1. HfO2 in P42/nmc, (100) surface, 14.4 Å film: vdW-DF-cx calculated Eg (direct) 3.892 eV; vs experimental value: bulk HfO2 (phase not stated): smallest direct gap = 5.9 eV